Compound; Space group; Case; Method; Calculated electronic band gap [eV]
LaN; P63/mmc; on the lattice of YN; hybrid DFT (HSE06); 0.0